First-principles data

Within PBEsol, TaPt<sub>2</sub>Ni (Pmmn) is found to have a volume of 14.3 Å³/atom.
laitakarite (Bi<sub>4</sub>Se<sub>3</sub>) (+1% biaxial strain in the (10-10) plane) was studied in CHGNet 0.3.0+D3(BJ) (machine-learned potential), where its energy relative to the unstrained cell equals -0.205 meV/atom and its mean in-plane stress, positive in tension equals -0.200 GPa.
Within SOGGA11, FrRb2TaTe4 (I-42m) is found to have a hole mass (harmonic mean over directions) of 1.967 m_e.
V<sub>3</sub>FeCo<sub>4</sub> (I4/mmm) (at 7.5 GPa) was studied in PBEsol (remark: doubtful), where its magnetic moment equals 0.00 μB/atom.
Within PBEsol, MgHg7S4Se4 (P3m1) (+1.2% biaxial strain in the (11-20) plane) is found to have a volume of 27.2 Å³/atom.
Pb<sub>2</sub>FeH<sub>6</sub> (Fm-3m) was studied in PBEsol, where its hole mass (harmonic mean over directions) equals 0.652 m_e, its shear modulus (Hill average) equals 11.61 GPa, its Young's modulus (Hill average) equals 32.65 GPa, its elastic constant C11 equals 101.9 GPa and its elastic constant C12 equals 36.50 GPa.
SrTaNO<sub>2</sub> (Pmc2<sub>1</sub>) was studied in HSE06, where its onset of strong absorption (10 per μm) equals 3.923 eV, its refractive index at 589 nm equals 2.399, its extinction coefficient at 589 nm equals 0.001 and its refractive index at 193 nm equals 2.252.
Pd<sub>3</sub>Au<sub>8</sub> (C2/m) was studied in LDA, where its density of states within about 0.4 eV of the Fermi level equals 0.311 states/eV per atom.
Within PBEsol, Co2CuSn4 (C2/m) (remark: without LO-TO splitting) is found to have a highest zone-center phonon of 242 cm-1.
Ta3SBr7 (Cm) (-3% uniaxial strain along [010]) was studied in r2SCAN+D3(BJ), where its median energy of the optical transitions equals 5.304 eV, its energy relative to the unstrained cell equals 8.024 meV/atom and its uniaxial stress, positive in tension equals -3.462 GPa.
Ga<sub>4</sub>AlAsN<sub>6</sub> (R3) was studied in r2SCAN, where its volume equals 11.8 Å³/atom.
BeZn<sub>2</sub>Te<sub>3</sub> (Cmc2<sub>1</sub>) was studied in r2SCAN, where its volume equals 26.5 Å³/atom.